| crystal | case | theory | remark | result |
|---|---|---|---|---|
| amorphous In-Ga oxide (In:Ga = 1:5) | O atom (bonded to 1 In and 2 Ga at 1.81 to 2.31 Å), defect-free, quenched sample 6 | HSE06 on r2SCAN geometries | such values missed their lab check; a learned potential made the glass | ¹⁷O C_Q 5.04 MHz |
| amorphous In-Ga oxide (In:Ga = 2:1) | O atom (bonded to 3 In and 1 Ga; 3.61 Å from the defect) at interstitial H (charge +1; as a hydroxyl; nearest metals In at 2.5 Å, In at 2.6 Å, In at 2.8 Å, Ga at 2.8 Å and In at 3.1 Å) | DFT (r2SCAN) | such values missed their lab check; a learned potential made the glass; the sign means little, as η is near 1 | ¹⁷O C_Q -2.41 MHz; quadrupole asymmetry parameter η 1 |
| amorphous In2O3 (a-In2O3) | O atom (bonded to 4 In; 3.72 Å from the defect) at interstitial H (charge -1; as H on metal; nearest metals In at 2.1 Å, In at 2.2 Å, In at 2.4 Å, In at 2.5 Å and In at 3.2 Å) | HSE06 on r2SCAN geometries | such values missed their lab check; a learned potential made the glass; usually not the lowest form at this charge; includes a lasting rearrangement of the glass | ¹⁷O C_Q -3.16 MHz |
| amorphous In-Ga-Zn oxide (In:Ga:Zn = 3:2:1) | O atom (bonded to 2 In, 1 Ga and 1 Zn at 1.93 to 2.27 Å), defect-free, quenched sample 7 | DFT (r2SCAN) | such values missed their lab check; a learned potential made the glass | ¹⁷O C_Q 3.18 MHz; quadrupole asymmetry parameter η 0.14 |
| amorphous InGaZnO_x (In/Ga/Zn molar ratio 1/4/1) | O atom (bonded to 1 In, 1 Ga and 1 Zn; 3.74 Å from the defect) at an O vacancy with one H 2.6 Å away (charge -1; as H on metal; the missing O was bonded to 1 In and 2 Ga; the metals nearest to the vacant site are Ga at 1.4 Å, In at 1.9 Å, Ga at 2.1 Å, Zn at 3.1 Å and Ga at 3.4 Å) | DFT (r2SCAN) | such values missed their lab check; a learned potential made the glass; metals trap two of the electrons, and in HSE06 such forms are almost never as stable as charge +1 | ¹⁷O C_Q 5.55 MHz; quadrupole asymmetry parameter η 0.51 |
| amorphous Ga2O3 (a-Ga2O3) | O atom (bonded to 3 Ga; 3.24 Å from the defect) at an O vacancy (charge +2; the missing O was bonded to 3 Ga; nearest metals Ga at 2.4 Å, Ga at 2.5 Å, Ga at 2.7 Å, Ga at 3.1 Å and Ga at 3.7 Å) | LAK on r2SCAN geometries | such values missed their lab check; a learned potential made the glass; includes a lasting rearrangement of the glass | ¹⁷O C_Q 5.71 MHz |
| amorphous InGaZnO_x (In/Ga/Zn molar ratio 2/1/2) | O atom (bonded to 3 In and 1 Ga; 3.10 Å from the defect) at an O vacancy holding one H (charge +1; as H on metal; the missing O was bonded to 2 In and 1 Ga; nearest metals In at 2.0 Å, Ga at 2.0 Å, In at 2.1 Å, Ga at 3.2 Å and Zn at 3.6 Å) | HSE06 on r2SCAN geometries | such values missed their lab check; a learned potential made the glass; includes a lasting rearrangement of the glass | ¹⁷O C_Q 2.95 MHz |
| amorphous oxide of In and Zn in the atomic ratio 2:1 | O atom (bonded to 4 In; 2.72 Å from the defect) at interstitial H (charge +1; as a hydroxyl; nearest metals In at 2.6 Å, In at 2.6 Å, In at 2.9 Å, In at 3.4 Å and In at 3.5 Å) | DFT (r2SCAN) | such values missed their lab check; a learned potential made the glass | ¹⁷O C_Q 3.20 MHz; quadrupole asymmetry parameter η 0.69 |